Calculated properties

formula  symmetry  theory  energy of mixing from PbO and SnO in the P4/nmm structure [meV/atom]
Sn3PbO4  I4mm  r2SCAN+rVV10  -14.76